Simulation summary

- monoclinic HfO2 (P21/c), start: r²SCAN: GW (G0W0 from r2SCAN) theoretical band gap 6.20 eV [experimental value: band gap = 5.7 eV (monoclinic)]
- Zn2Rh3La (P6/mmm, hexagonal): r²SCAN formation energy -0.59 eV/atom
- Cd4Ag7KGe4S16 (P1, triclinic): r²SCAN density 4.51 g/cm³, energy above competing phases 29 meV/atom, cohesive energy 3.24 eV/atom
- ErAgW2O8 (C2/m): r²SCAN formation energy -2.48 eV/atom
- Sr2Ti3Nb4O18 (P21/c): r²SCAN theoretical band gap 3.29 eV
- Ca2BiVO6 (Cmc21): r²SCAN volume 14.7 Å³/atom
- Y2I3 (C2/m, monoclinic): HSE06 theoretical least direct gap 1.06 eV, theoretical band gap with spin-orbit coupling 0.88 eV
- Al2Mo3O12 (Pbcn), (100) surface: r²SCAN adsorption energy of whole H2 in r2SCAN -0.07 eV